DFT results

With r²SCAN with HSE06 band edges, we obtain for Zn vacancy in Zn3SeS2 [Cc] (site 4a at 0.02 0.24 0.5) a (−1/−2) charge transition level above the VBM of 1.19 eV and a (−1/−2) charge transition level below the CBM of 1.79 eV.